Simulation summary

Compound	Symmetry	experiment	Functional	Magnetic moment per atom [μB per atom]
BaPbHfO4	Pnma	-	HSEsol	0.00
Cu2GaITe2	I-4m2	-	r2SCANh	0.00
CsAu5Te3	P21/m	-	r2SCAN+rVV10	0.00
Heusler InPd2Sc	-	-	r2SCAN meta-GGA	0.00
manganese diselenide	Pnnm	MnSe2 (P-3m1): saturation moment per atom 1.3 μB (monolayer, film, approximate, MBE-grown on GaSe-seeded GaAs)	r2SCAN meta-GGA	0.00
NiBeSi	Pnma	-	r2SCAN meta-GGA	0.00
GaGe2Sr	P-3m1	-	r2SCAN meta-GGA	0.00
Br2F4Rb2Te	I4/mmm	-	r2SCAN+rVV10	0.00
CuAu-ordered Ga0.5Al0.5As	P-4m2	-	r2SCAN+rVV10	0.00
Cl2Te11	C2	-	r2SCAN+D3	0.00
BCsO6Si2	Cc	-	r2SCAN meta-GGA	0.00
CCrGeV	P6_3mc	-	DFT (PBE)	0.00
strontium niobium oxynitride	I2_12_12_1	-	r2SCANh	0.00
Sr2MnP2	Ibam	-	DFT (PBE)	0.00
Au3ZnAl3	R3c	-	DFT (PBE)	0.00
niobium monoboride	Pnma	-	r2SCAN meta-GGA	0.00